Calculated properties

## NiSi (nickel monosilicide) (space group No. 62), niobium diffusing interstitially, c > a > b
optB86b-vdW on r²SCAN geometries results
remark: not checked against measurements; the whole cell distorts, so it may depend on the cell's size
energy barrier for migration parallel to [010]: 2.46 eV
in-plane migration barrier, (001) plane: 2.72 eV
migration barrier in all three dimensions: 2.94 eV
solution energy at the highest saddle point, relative to bulk Nb: 4.80 eV
migration barrier for purely interstitial diffusion, without occupying a host lattice site: 1.42 eV

## HfSiO₄ (hafnium(IV) silicate) (space group No. 141), zirconium diffusing interstitially, path: the lowest for long-range travel along one line, charge +2
HSE06 results
remark: not checked against measurements
migration barrier: 0.25 eV
pressure derivative of the migration barrier, dE_m/dP: 1.1 Å³
biaxial strain sensitivity of the activation energy for migration, (001) plane, tension positive: 17 meV/%
smallest signed change in migration barrier per unit tensile strain over all orientations, uniaxial stress along [100]: -60 meV/%
upper limit over orientations of the slope of hopping barrier versus tensile strain, uniaxial loading along [100]: 76 meV/%

## diffusion of the pair of substitutional P and a vacancy on Si sites along the (211) twin boundary in C11b MoSi2
r2SCAN results
remark: not checked against measurements
barrier height for diffusive migration along [1-20]: 1.30 eV
barrier height for diffusive migration along [21-5]: 1.30 eV
minimum migration barrier over directions, relative to the bulk value: 0.44 eV

## HfC (hafnium(IV) carbide) (space group No. 225), rhenium diffusing interstitially
r2SCAN results
remark: not checked against measurements
migration barrier in all three dimensions: 0.56 eV
solution energy at the highest saddle point, relative to bulk Re: 10.60 eV

## ZrSi₂ (zirconium disilicide) (space group No. 63), vacancy-assisted gold migration, on Si's site, paired with a Si vacancy, axes c < a < b
optB86b-vdW on r²SCAN geometries results
remark: not checked against measurements; activation energies built on it missed their lab check
energy barrier for migration parallel to [100]: 1.26 eV
in-plane (010) migration barrier, upper bound: 1.26 eV
upper limit on the migration energy for diffusion in all three dimensions: 2.28 eV
energy of the highest solute–vacancy exchange transition state above the lowest-energy solute–vacancy pair: 1.26 eV

## CuAl₂ (copper dialuminide) (space group No. 140), vacancy-assisted calcium migration, replacing aluminum, with an aluminum-site vacancy as its partner
r2SCAN results
remark: not checked against measurements; an upper bound; activation energies built on it missed their lab check
in-plane migration barrier, (110) plane: 2.03 eV
upper limit on the migration energy for diffusion in all three dimensions: 2.34 eV
energy of the highest solute–vacancy exchange transition state above the lowest-energy solute–vacancy pair: 1.47 eV

## PtAl₂ (platinum dialuminide) (space group No. 225), aluminum vacancy hopping, self-diffusion
optB86b-vdW on r²SCAN geometries results
remark: not checked against measurements; activation energies built on it missed their lab check
migration barrier in all three dimensions: 0.93 eV

## diffusion of the pair of substitutional P and a vacancy on Si sites along the Σ5 (310)[001] symmetric tilt grain boundary in fluorite CoSi2
PBEsol results
remark: not checked against measurements; a path might leave an antisite behind; a lower path may exist
barrier height for diffusive migration along [001]: 2.11 eV
minimum migration barrier over directions, relative to the bulk value: 0.23 eV
migration barrier in the easiest direction minus the bulk's, plus the segregation energy: -1.52 eV